Crystal & Space group & System & Method & Result \\
\hline
Sr₅MnS₆ & C2/m & - & hybrid DFT (HSE06) & computed least direct gap 3.44 eV \\
MoNi₁₄Al & P4/mmm & - & DFT (r2SCAN) & site moments (Mo) -0.06 μB; site moments (Al) -0.03 μB \\
CsInSb & C2/m & - & hybrid DFT (HSE06) & computed band gap 0.6 eV \\
Gd₃CBr₅ & P-1 & - & hybrid DFT (HSE06) & computed least direct gap 1.08 eV \\
Sc₃S₂ & R-3c & - & DFT (r2SCAN) & quadrupole coupling size (S) 1.94 MHz; highest NQR line (S) 0.970 MHz \\
IrGe4 & Ccce & 193Ir Mössbauer spectrum & DFT (r2SCAN) & isomer shift against Ir metal (Ir) 0.12 mm/s \\
RbMnOsO₆ & P312 & - & DFT (r2SCAN) & sizes of spin moments (with spin-orbit coupling, Mn) 2.42 μB; sizes of spin moments (with spin-orbit coupling, Os) 0.40 μB \\
SrRu2Ge2B & P4/mmm & - & DFT (r2SCAN) & mean Bader charge (Sr) 1.37 e; mean Bader charge (Ru) -0.32 e; mean Bader charge (Ge) -0.23 e; mean Bader charge (B) -0.26 e \\
Co2Pt & Cmcm & - & DFT (r2SCAN) & elastic constant (C44) 79.7 GPa; elastic constant (C55) 94.9 GPa; elastic constant (C66) 93.8 GPa \\
BaSrGa₂Al₂ & P4mm & - & DFT (r2SCAN) & field gradient Vzz (Ba) 1.01 ×10²¹ V/m²; field gradient's asymmetry (Ba) 0.00; quadrupole coupling size (Ba) 5.79 MHz; highest NQR line (Ba) 2.89 MHz; field gradient Vzz (Sr) 3.23 ×10²¹ V/m²; field gradient's asymmetry (Sr) 0.00 \\
CuMnCr4S8 & F-43m & - & DFT (r2SCAN) & elastic constant (C11) 134 GPa; elastic constant (C12) 72.1 GPa; elastic constant (C44) 37.2 GPa \\
MgCu₅In₇ & Imm2 & - & DFT (r2SCAN) & mean Bader basin volume (Mg) 7.6 Å³; mean Bader basin volume (Cu) 15.4 Å³; mean Bader basin volume (In) 22.7 Å³ \\